DFT results

We ran r2SCAN on trigonal Ga2 Mn2 Si1 (P-3m1) (ε_biax = -2% in the (0001) plane) (remark: doubtful) and found that its energy difference ΔE with respect to the unstrained lattice is 10.58 meV/atom and its average in-plane stress (tensile positive) is -6.071 GPa.
When monoclinic Au1 Cu2 Pd3 Pt2 (C2/m) (+3.6% uniaxial deformation along [010]) is calculated with SevenNet-l3i5 (machine-learned potential), the energy difference ΔE with respect to the unstrained lattice is 4.271 meV/atom and the σ (uniaxial, tension positive) is 2.671 GPa.